| Compound | Space group | Case | Method | Work function Φ [eV] |
|---|---|---|---|---|
| Te3Y4Zn | Cmcm | (0 1 0) surface plane | r2SCAN+rVV10 | 3.39 |
| LaMg2Ni9 | R-3m | (01-15) surface plane | DFT (r2SCAN) | 3.67 |
| N6YZr4 | Cmcm | (1 3 0) surface plane | DFT (r2SCAN) | 2.14 |
| CoSiZr | Pnma | (2 0 1) surface plane | DFT (r2SCAN) | 3.89 |
| Sr3ZnAl4 | Pmmn | (110) surface | DFT (r2SCAN) | 2.59 |
| RhTe2 | Pa-3 | (210) surface | DFT (r2SCAN) | 4.76 |
| La2Rh2Sn | C2/c | (1 1 -1) surface plane | DFT (r2SCAN) | 3.21 |
| V-phase AlSc2Si2 | - | (2 1 0) surface plane | DFT (r2SCAN) | 4.36 |